Simulation summary

BEEF-vdW run on BaRhBiO6 (space group P312), (11-20) surface, 5.4 Å film finished: magnetic moment = 0.0 μB per atom
DFT (r2SCAN) run on Cu5Pt3Ni6 (space group Cm) finished: magnetic moment = 0.3 μB per atom
optPBE-vdW run on Fe10Si, (100) film, ~10 Å thick, outermost Fe replaced by Co finished: magnetic moment = 2.0 μB per atom
r²SCAN+rVV10 run on FePt3Cu4 (space group P-1) finished: magnetic moment = 0.4 μB per atom